tetragonal TiW₆Ta [P4/mmm] was studied in r²SCAN, where its elastic stiffness c33 equals 424.6 GPa, its elastic stiffness c44 equals 81.82 GPa, its VRH Poisson's ratio equals 0.343, its longitudinal wave velocity of the polycrystalline aggregate equals 4.839 km/s, its speed of sound (shear waves, polycrystal) equals 2.367 km/s and its Debye temperature from elastic constants equals 314.0 K. La2NiTiO6 [R-3] was studied in PBEsol+DMFT (remark: not the ground state), where its computed band gap Eg equals 3.1 eV. Within PET-OMat-S (machine-learned potential), triclinic AlCuAu₂Te₄ [P1] is found to have a G_VRH of 11.24 GPa, an E_VRH of 31.47 GPa, a highest Γ-point phonon frequency of the simulation cell of 285.8 cm-1, an energy difference ΔE with respect to the I-42m ordered configuration of 4.012 meV per atom, a VRH Poisson's ratio of 0.400 and a longitudinal wave velocity of the polycrystalline aggregate of 3.092 km/s. rhombohedral GaIn₆As₇ [R3] was studied in GW (G0W0 from r²SCAN), where its computed smallest direct gap equals 0.378 eV. Within r²SCAN+D3(BJ), rhombohedral Bi₃Se₄ [R-3m] (under biaxial strain of -3% in the (0001) plane) (remark: doubtful) is found to have a strain energy of 11.86 meV per atom. Within r²SCAN, Sc3Hf2TaIr6 [Cmmm] is found to have a Debye temperature from elastic constants of 297.5 K. Within MACE-MPA-0 (machine-learned potential), Ir5NiSe8 [F-43m] is found to have a ΔHf of -0.2 eV/atom. Within GGA-PBEsol, trigonal Al₃Pt₂ [P-3m1] is found to have an electronic density of states near the Fermi level (within about 0.2 eV) of 0.174 states/eV per atom. Within vdW-DF, monoclinic NbTa₃O₁₀ [Cm] (P = 4 GPa) is found to have a computed smallest direct gap of 1.831 eV. trigonal TiTa₂Si₃C₆ [P3m1] was studied in PET-OMat-S (machine-learned potential), where its G_VRH equals 79.25 GPa, its E_VRH equals 208.2 GPa, its elastic stiffness c11 equals 335.3 GPa, its elastic stiffness c12 equals 100.6 GPa, its elastic stiffness c13 equals 110.2 GPa and its elastic stiffness c33 equals 367.5 GPa. Within GGA-PBEsol, orthorhombic InCu₂BSe₄ [Aem2] (remark: doubtful: it relaxed to a cell whose proportions differ from the given one's by over 8%) is found to have a reflectivity R(λ = 589 nm) of 30.56 %, a refractive index n (λ = 589 nm) of 3.027, an absorption index k at 589 nm of 1.105, a refractive index n (λ = 193 nm) of 1.876 and an absorption index k at 193 nm of 2.045. monoclinic Sn₃Pb₂O₈ [C2/m] (cell parameters taken from Ca₂Sn₃O₈) was studied in r²SCAN, where its mean nearest-neighbour (NN) spacing equals 2.081 Å and its mean distance d_avg of the 6 nearest atoms from the Pb site equals 2.484 Å.